Simulation summary

| Compound | Symmetry | Theory | Result |
|---|---|---|---|
| Nb6FeAl2 | P-62m | r2SCAN meta-GGA | interband contribution to ε2 at 0.5 eV 66; interband contribution to ε2 at 0.75 eV 53; interband contribution to ε2 at 1 eV 38; interband contribution to ε2 at 1.25 eV 35; interband contribution to ε2 at 1.5 eV 33; interband contribution to ε2 at 2 eV 26 |
| La6Ru2Zn | C2/m | r2SCAN meta-GGA | interband contribution to ε2 at 3 eV 14; interband contribution to ε2 at 5 eV 6.0 |
| AgInGa11 | C2/m | r2SCAN meta-GGA | interband contribution to ε2 at 0.5 eV 242; interband contribution to ε2 at 0.75 eV 145; interband contribution to ε2 at 1 eV 103; interband contribution to ε2 at 1.25 eV 72; interband contribution to ε2 at 1.5 eV 50; interband contribution to ε2 at 2 eV 26 |
| SrRh2SiAs | I4mm | r2SCAN meta-GGA | interband contribution to ε2 at 3 eV 10; interband contribution to ε2 at 5 eV 6.2 |
| ZrRhCuAl | F-43m | r2SCAN meta-GGA | interband contribution to ε2 at 0.5 eV 29; interband contribution to ε2 at 0.75 eV 7.3; interband contribution to ε2 at 1 eV 26; interband contribution to ε2 at 1.25 eV 36; interband contribution to ε2 at 1.5 eV 17; interband contribution to ε2 at 2 eV 10 |
| AgSe3 | I4/mmm | r2SCAN meta-GGA | interband contribution to ε2 at 0.5 eV 135; interband contribution to ε2 at 0.75 eV 67; interband contribution to ε2 at 1 eV 24; interband contribution to ε2 at 1.25 eV 12; interband contribution to ε2 at 1.5 eV 6.7; interband contribution to ε2 at 2 eV 3.2 |
| Ca3ScRh8 | R3m | r2SCAN meta-GGA | interband contribution to ε2 at 0.5 eV 59; interband contribution to ε2 at 0.75 eV 47; interband contribution to ε2 at 1 eV 51; interband contribution to ε2 at 1.25 eV 61; interband contribution to ε2 at 1.5 eV 53; interband contribution to ε2 at 2 eV 20 |
| SrPd6Al4 | P-6m2 | r2SCAN meta-GGA | interband contribution to ε2 at 0.5 eV 107; interband contribution to ε2 at 0.75 eV 46; interband contribution to ε2 at 1 eV 32; interband contribution to ε2 at 1.25 eV 26; interband contribution to ε2 at 1.5 eV 23; interband contribution to ε2 at 2 eV 12 |
| Pd7AsP2 | I4/mmm | r2SCAN meta-GGA | interband contribution to ε2 at 0.5 eV 54; interband contribution to ε2 at 0.75 eV 80; interband contribution to ε2 at 1 eV 51; interband contribution to ε2 at 1.25 eV 34; interband contribution to ε2 at 1.5 eV 22; interband contribution to ε2 at 2 eV 18 |
| Hf6InSn | P4/mmm | r2SCAN meta-GGA | interband contribution to ε2 at 3 eV 14; interband contribution to ε2 at 5 eV 8.6 |
| Mg3Ag2Zn2Ga4 | P-3m1 | r2SCAN meta-GGA | interband contribution to ε2 at 3 eV 14; interband contribution to ε2 at 5 eV 2.9 |
| La4Co2Ni | I-42d | r2SCAN meta-GGA | interband contribution to ε2 at 0.5 eV 81; interband contribution to ε2 at 0.75 eV 59; interband contribution to ε2 at 1 eV 41; interband contribution to ε2 at 1.25 eV 44; interband contribution to ε2 at 1.5 eV 44; interband contribution to ε2 at 2 eV 27 |
| KTl2IrBr8 | P2/m | r2SCAN+rVV10 | interband contribution to ε2 at 0.5 eV 2.6; interband contribution to ε2 at 0.75 eV 0.55; interband contribution to ε2 at 1 eV 2.4; interband contribution to ε2 at 1.25 eV 2.6; interband contribution to ε2 at 1.5 eV 2.3; interband contribution to ε2 at 2 eV 2.5 |
| Nb3Ir2In3 | P-62m | r2SCAN meta-GGA | interband contribution to ε2 at 0.5 eV 39; interband contribution to ε2 at 0.75 eV 54; interband contribution to ε2 at 1 eV 58; interband contribution to ε2 at 1.25 eV 43; interband contribution to ε2 at 1.5 eV 36; interband contribution to ε2 at 2 eV 21 |
| MgRhPt2 | P4/mmm | r2SCAN meta-GGA | interband contribution to ε2 at 3 eV 11; interband contribution to ε2 at 5 eV 4.8 |
| Zr2Ru12Si7 | P-6 | r2SCAN meta-GGA | interband contribution to ε2 at 3 eV 18; interband contribution to ε2 at 5 eV 9.8 |
| YTi2Ru3 | P4/mmm | r2SCAN meta-GGA | interband contribution to ε2 at 0.5 eV 34; interband contribution to ε2 at 0.75 eV 18; interband contribution to ε2 at 1 eV 17; interband contribution to ε2 at 1.25 eV 20; interband contribution to ε2 at 1.5 eV 21; interband contribution to ε2 at 2 eV 34 |
| MgNi4Zn8 | I4/mmm | r2SCAN meta-GGA | interband contribution to ε2 at 0.5 eV 34; interband contribution to ε2 at 0.75 eV 14; interband contribution to ε2 at 1 eV 9.7; interband contribution to ε2 at 1.25 eV 13; interband contribution to ε2 at 1.5 eV 13; interband contribution to ε2 at 2 eV 14 |
| BaOs4Sb12 | Im-3 | r2SCAN meta-GGA | interband contribution to ε2 at 3 eV 23; interband contribution to ε2 at 5 eV 11 |
| YMgFe4 | F-43m | r2SCAN meta-GGA | interband contribution to ε2 at 3 eV 12; interband contribution to ε2 at 5 eV 7.6 |
| MnCo3 | Fm-3m | r2SCAN meta-GGA | interband contribution to ε2 at 0.5 eV 27; interband contribution to ε2 at 0.75 eV 15; interband contribution to ε2 at 1 eV 25; interband contribution to ε2 at 1.25 eV 36; interband contribution to ε2 at 1.5 eV 36; interband contribution to ε2 at 2 eV 20 |
| Rb4TlBr6 | P4/mnc | r2SCAN+rVV10 | interband contribution to ε2 at 3 eV 0.52; interband contribution to ε2 at 5 eV 0.11 |
| La2Pd4ZnSi3 | P-4m2 | r2SCAN meta-GGA | interband contribution to ε2 at 3 eV 8.2; interband contribution to ε2 at 5 eV 6.9 |
| Mg6PdIn | P4/mmm | r2SCAN meta-GGA | interband contribution to ε2 at 0.5 eV 123; interband contribution to ε2 at 0.75 eV 68; interband contribution to ε2 at 1 eV 45; interband contribution to ε2 at 1.25 eV 31; interband contribution to ε2 at 1.5 eV 29; interband contribution to ε2 at 2 eV 16 |